| Crystal | System | Theory | Remark | Charge state stable throughout the band gap of InAs [e] |
|---|---|---|---|---|
| O vacancy with added F near the Al2O3/In-terminated InAs(001) interface | 0.4 Å into the amorphous Al2O3 from interface 1, the upper cation-terminated (001) face of InAs against Al2O3 | TASK | one site in one model; shallow levels aren't counted; includes a wider rearrangement of the stack | 1 |